DFT results

## Al2PSb (Pmc21), +2.4% uniaxial strain along [001]
r2SCAN+D3(BJ)-ATM results
remark: doubtful
ε_s: 10.9

## LaSi2TaO8 (I-4)
PBEsol results
ε_s: 22.1

## HfTiN2O (I4mm), under biaxial strain of +0.8% in the (110) plane
r2SCAN results
ε_s: 24.3

## vacancy-ordered double perovskite Rb2SnCl6 (Fm-3m)
PBEsol results
ε_s: 7.8

## Cd2Zn3S3Se2 (Imm2), under biaxial strain of +3% in the (010) plane
PBEsol results
remark: doubtful
ε_s: 10.8

## BaPb2Br5Cl (Cm)
r2SCAN results
ε_s: 16.9

## Ba4Se3Te (I4/mmm)
PBEsol results
ε_s: 14.6

## InAl4P3As2 (R3m)
PBEsol results
ε_s: 11.5

## CsMgSbBr6 (P312)
PBEsol results
ε_s: 8.8

## Zn3SSeTe (Cm), shear strain of +1.12% between the [001] and [010] directions
PBEsol results
remark: doubtful
ε_s: 10.6

## FrLiHgTe2 (I-4m2)
PBEsol results
remark: doubtful
ε_s: 14.3

## LiAuS (Cmcm)
PBEsol results
ε_s: 13.5

## NaLi2N9 (C2/m)
r2SCAN results
ε_s: 8.5

## CdIn2SnO6 (R3)
r2SCAN results
ε_s: 12.1

## BaNiF6 (R-3m), +2% uniaxial strain along [1-100], other dimensions held
PBEsol results
ε_s: 10.4

## LuMoO4Cl (P-1), +2% (001) biaxial strain, out-of-plane dimension fixed
r2SCAN results
ε_s: 9.7